DFT results

compound & space group & system & functional & remark & isotropic hyperfine parameter a for ¹⁷O [MHz] & axial component of the ¹⁷O hyperfine tensor, (A∥ − A$_{iso}$)/2 [MHz] \\
\hline
alpha-quartz silica & P3$_2$21, No. 154 & F interstitial defect neighboring a F-on-O substitution (F$_{i}$–F$_{O}$), charge -1, spin 1/2, about C1 symmetry, nucleus: O with 2 Si at 1.59 to 1.69 Å, 3.95 Å from the atom with the most spin & r2SCAN on HSE06 geometries & this charge is never the stable one; in a test radical the isotropic part was over 25% off the all-electron value & -5.72 & -1.28 \\